{"compound": "ordered In0.5Ga0.5As0.25Sb0.75", "space_group": "No. 25", "method": "N12", "enthalpy of formation [eV per atom]": -0.10}
{"compound": "MgHg2Se3 (magnesium mercury selenide)", "space_group": "No. 186", "method": "PBEsol", "enthalpy of formation [eV per atom]": -0.53}
{"compound": "Au2Cu2SnBi intermetallic", "space_group": "No. 107", "method": "PBEsol", "enthalpy of formation [eV per atom]": -0.05}
{"compound": "La6MoO12 (lanthanum molybdenum oxide)", "space_group": "No. 148", "method": "r²SCAN", "enthalpy of formation [eV per atom]": -3.44}
{"compound": "CuAg2Pd", "space_group": "I4/mmm", "method": "r²SCAN", "enthalpy of formation [eV per atom]": -0.01}
{"compound": "strontium scandate (SrSc2O4)", "space_group": "No. 11", "method": "PBEsol", "enthalpy of formation [eV per atom]": -3.42}
{"compound": "LaMgPtGe2 (lanthanum magnesium platinum germanide)", "space_group": "No. 119", "method": "WC", "remark": "doubtful: it includes the strain energy of another functional's geometry", "enthalpy of formation [eV per atom]": -0.84}
{"compound": "RbInO2 (rubidium indium oxide)", "space_group": "No. 160", "method": "PBEsol", "enthalpy of formation [eV per atom]": -1.58}
{"compound": "LiTi2C (lithium titanium carbide)", "space_group": "No. 160", "method": "RPA@r²SCAN", "enthalpy of formation [eV per atom]": -0.34}
{"compound": "ordered Cd0.2Hg0.8Se0.2Te0.8", "space_group": "No. 160", "method": "vdW-DF-cx", "remark": "doubtful: it includes the strain energy of another functional's geometry", "enthalpy of formation [eV per atom]": -0.13}
{"compound": "TiSi2C3", "space_group": "No. 156", "method": "LDA", "enthalpy of formation [eV per atom]": -0.14}
{"compound": "ordered CsMg0.5Cd0.5As0.75P0.25", "space_group": "No. 42", "method": "PET-MAD-S 1.6 (machine-learned potential)", "enthalpy of formation [eV per atom]": -0.69}